## Pd2SeS [P-4, no. 81]
r2SCAN+rVV10 results
density: 7.29 g/cm³
formation energy with respect to competing phases: 14 meV atom⁻¹
atomisation energy per atom: 4.08 eV atom⁻¹
N(E_F): 0.03 per eV per atom

## Cu3ScO3 [Pccm]
DFT (r2SCAN) results
density: 4.96 g/cm³
formation energy with respect to competing phases: 94 meV atom⁻¹
atomisation energy per atom: 5.08 eV atom⁻¹

## MnIr [P63/mmc, no. 194]
DFT (r2SCAN) results
density: 14.82 g/cm³
atomisation energy per atom: 5.55 eV atom⁻¹
N(E_F): 0.625 per eV per atom

## NaSbN2 [I-42d]
DFT (r2SCAN) results
density: 4.65 g/cm³
formation energy with respect to competing phases: 301 meV atom⁻¹
atomisation energy per atom: 3.24 eV atom⁻¹

## SrYSnSb3 [P3m1, no. 156]
DFT (r2SCAN) results
density: 5.64 g/cm³
formation energy with respect to competing phases: 31 meV atom⁻¹
atomisation energy per atom: 3.65 eV atom⁻¹
N(E_F): 0.22 per eV per atom

## BiB2Se6 [P21/c, no. 14]
r2SCAN+rVV10 results
density: 5.71 g/cm³
formation energy with respect to competing phases: 13 meV atom⁻¹
atomisation energy per atom: 3.71 eV atom⁻¹

## AlTh2ON3 [I4mm, no. 107]
DFT (r2SCAN) results
density: 9.93 g/cm³
formation energy with respect to competing phases: 125 meV atom⁻¹
atomisation energy per atom: 6.83 eV atom⁻¹

## Sr8YV3O16 [P4/m, no. 83]
r2SCAN+U results
density: 5.07 g/cm³
formation energy with respect to competing phases: 51 meV atom⁻¹